DFT results

- cubic K2TeCl6 (space group Fm-3m): r2SCAN+rVV10 modulus of rigidity 9.3 GPa, E 24.1 GPa, transverse contraction ratio 0.29, density ρ 2.75 g/cm³, K 18.9 GPa, universal anisotropy index A^U 0.30; vs measured: K2TeCl6 (phase not stated): density = 2.645 g/cm³
- Ca8Au2Sn (space group C2/m): r2SCAN density of states at the Fermi level with spin-orbit coupling 0.50 per eV per atom
- MnRhIrAl (space group F-43m): r2SCAN real dielectric function ε1(633 nm) 4.8, imaginary relative permittivity (2nk) at 633 nm 21
- Nb2MoGa2 (space group P4/mbm): r2SCAN electronic density of states at the Fermi level N(EF) 0.32 per eV per atom
- Hg·NH3 (space group Aem2): r2SCAN+rVV10 real dielectric function ε1(633 nm) 14, imaginary relative permittivity (2nk) at 633 nm 3.9
- Rh4GaGe3 (space group R3): r2SCAN absorption cross section per unit volume of a small sphere in water from 400 to 700 nm 11 μm²/μm³, absorption cross section per unit volume of a small sphere in water from 700 to 1350 nm 4.8 μm²/μm³
- Y2In3SnTe6 (space group C2/m): r2SCAN+rVV10 number of electrons in occupied 4d states per Y atom 1.9, number of electrons in occupied 5s states per In atom 1.7, centre of gravity of the occupied In 5s states with respect to the Fermi energy -3.60 eV, number of electrons in occupied 5p states per In atom 1.3, number of electrons in occupied 5s states per Sn atom 1.9, centre of gravity of the occupied Sn 5s states with respect to the Fermi energy -6.06 eV
- GeP3 (germanium triphosphide) (space group Pmm2): r2SCAN mean net atomic charge of Ge from Bader analysis 0.61 e, mean net atomic charge of P from Bader analysis -0.20 e
- Zr4FeCoP2 (space group Pm): r2SCAN plasma frequency 2.36 eV, RMS Fermi velocity 2.62 ×10⁵ m/s, ρ·λ 24.9 ×10⁻¹⁶ Ω m², minimum plasma frequency 1.56 eV, largest principal plasma frequency 3.14 eV, resistivity × MFP along the best axis 15.2 ×10⁻¹⁶ Ω m²
- Sc4FeAl (space group C2/c): r2SCAN net magnetic moment μ 0.00 Bohr magnetons per atom
- CaNiPtO4 (space group Imma): r2SCAN+U magnitude of CQ(Ni) 25.4 MHz, highest ν_NQR(Ni) 12.7 MHz
- Rb2PbP4O12 (space group I-4): r2SCAN calculated smallest valence-to-conduction band separation at the same k-point 5.96 eV, calculated electronic band gap Eg with SOC included 4.76 eV
- Fr2AuAs (space group Cmcm): r2SCAN+SOC r²SCAN energy gap with spin-orbit interaction 0.93 eV
- Fe4GaAl5 (space group Pmmm): r2SCAN (remark: metallic, and in good metals electrons carry most of the heat) ratio of bulk to shear moduli (K/G) 1.51, compressional wave velocity 6.22 km s⁻¹, transverse speed of sound 3.69 km s⁻¹, mean sound velocity vm 4.09 km s⁻¹, θD 518 K, κL,min 1.4 W m⁻¹ K⁻¹
- TiTaAu4 (space group P4/mmm): r2SCAN atomic volume 17.3 Å³/atom
- Sc3Co2Ni (space group P4/mmm): r2SCAN real dielectric function ε1(633 nm) 2.6, imaginary relative permittivity (2nk) at 633 nm 13